Computed values

We ran PBE on a C-on-N substitution (site 4 of 4) in rhombohedral Al1 B1 N2 [R3m] (1 out of 16) and found that its lattice constant a is 2.873 Å, its lattice constant c is 28.06 Å, its mean distance from the doped site to its 4 nearest neighbours is 1.796 Å and its change in volume per atom is 0.716 %.

We ran PBEsol on a Si-on-Ge substitution in cubic Ge3 V1 [Pm-3n] (8.33% Si doping) and found that its lattice constant a is 4.995 Å, its mean distance from the doped site to its 14 nearest neighbours is 2.880 Å and its change in volume per atom is -1.444 %.

When triclinic Hf2 S5 Se3 Sn2 [P1] is calculated with PBE+D3(BJ), the lattice constant a is 3.692 Å, the lattice constant b is 6.384 Å and the lattice constant c is 12.49 Å.

We ran r2SCAN on a Mg-on-Na substitution in rhombohedral NaYS2 (sodium yttrium sulfide) [R-3m] (1 out of 7) and found that its lattice constant a is 3.943 Å, its lattice constant c is 19.45 Å, its mean distance from the doped site to its 6 nearest neighbours is 2.732 Å and its change in volume per atom is -3.226 %.